DFT results

When the nearest metal to an H on metal at an O vacancy holding one H (charge +1) in amorphous In-Zn-O with In:Zn = 1:1 is calculated with HSE06 ΔSCF on r2SCAN geometries (remark: not checked against measurements; a learned potential made the glass; without the cell's charged background, about 0.2 eV higher per unit of positive charge; some sites aren't minima in HSE06; some sites include a lasting rearrangement of the glass), the Zn 2p core-level shift (CLS) averaged over 14 Zn sites and referenced to the mean Zn binding energy in the defect-free film is 0.36 eV, the Zn 2p BE shift vs. the defect-free film's Zn mean (lowest of 14 Zn sites) is 0.12 eV and the Zn 2p core-level binding energy shift relative to the Zn average in the defect-free film (maximum over 14 sites where the atom is Zn) is 1.05 eV.
When a Zn atom (neighbours O at 1.90, 1.95, 2.00 and 2.03 Å; nearest metal Zn at 2.88 Å; 3.94 Å from the defect) at interstitial H (charge +1; as a hydroxyl; nearest metals Zn at 2.3 Å, Ga at 2.3 Å, Zn at 2.8 Å, Ga at 2.9 Å and Ga at 3.0 Å) in amorphous In-Ga-Zn oxide (In:Ga:Zn = 1:3:2) is calculated with HSE06 ΔSCF on r2SCAN geometries (remark: not checked against measurements; a learned potential made the glass; includes a lasting rearrangement of the glass; without the cell's charged background, about 0.2 eV higher per unit of positive charge), the EB(Zn 2p) − ⟨EB(Zn 2p, defect-free film)⟩ is 0.30 eV.